Compound; System; Method; Remark; Result
H diffusion along the (10-11)[1-210] symmetric tilt grain boundary in hcp Ru; -; RPBE; the same calculation in r2SCAN missed its lab check; "interstitial H migration energy along [1-210] 0.35 eV; interstitial H migration energy along [10-1-2] 0.64 eV"
SiGe:In (F-43m, N_In = 7.3×10²⁰ cm⁻³, 3.12% of Si sites); ordered alloy, periodic array of neutral dopants, at the undoped r2SCAN lattice, no spin-orbit coupling; r2SCAN; the same calculation in HSE06 missed its lab check; calculated bandgap shift upon doping, measured between the host-like band edges -0.113 eV
the gas-phase reaction MoI4 + H2 → MoHI3 + HI; -; transition-state theory on ωB97M(2)//PBE0-D3(BJ); "not checked against measurements; oxidative addition wasn't searched"; "log10 of the rate per molecule in s⁻¹ at a co-reactant partial pressure of 100 Pa and 200 °C -10.2; log10 of the rate per molecule in s⁻¹ at a co-reactant partial pressure of 100 Pa and 300 °C -7.5; log10 of the rate per molecule in s⁻¹ at a co-reactant partial pressure of 100 Pa and 400 °C -5.7"
oxygen vacancy in amorphous In–Ga–O (In:Ga = 1:5); 180-atom sample no. 6, Fermi level at the conduction band minimum, against ½O2; r2SCAN; "a learned potential made the glass; not checked against measurements"; E_f at the most stable site (q = 0) 2.50 eV